At the r2SCAN+rVV10 level, C5H7ClN2NiO4 (space group Pna21) shows an onset of opposite-spin states below the top of the valence band of 0.13 eV and a CBM offset between the two spin channels of 0.03 eV.
According to DFT (r2SCAN), Ni21Sn2B6 (space group Fm-3m) has an electric field gradient V_zz at Sn of 0.00 ×10²¹ V/m², an electric field gradient V_zz at B of 0.26 ×10²¹ V/m², an asymmetry parameter of the electric field gradient at B of 0.00, a magnitude of the B quadrupole coupling constant of 0.260 MHz and a position of the highest-frequency peak in the boron NQR spectrum of 0.130 MHz.